- F on S's site in free-standing monolayer WS2 (2H) under 4% biaxial tension: hybrid DFT (HSE06) (remark: not checked against measurements) neutral formation energy with elemental references F2 gas and α-sulfur 0.14 eV